Computed values

HSE06 hybrid DFT gives Rb₂FeBr₄ (I4/mmm) (remark: not the ground state) a formation energy per atom of -1.56 eV atom⁻¹.
In the lab, InSe (R3m) shows a formation enthalpy of -118 kJ/mol (rhombohedral, 298 K). r2SCAN+D4 predicts that 3R-indium monoselenide has a formation energy per atom of -0.67 eV atom⁻¹.
r2SCAN+D3(BJ)-ATM predicts that Au₂CuSn (R3m) has a formation energy per atom of 0.00 eV atom⁻¹.
DFT (PBEsol) gives Cu₃Ag (Cmmm) a formation energy per atom of 0.10 eV atom⁻¹.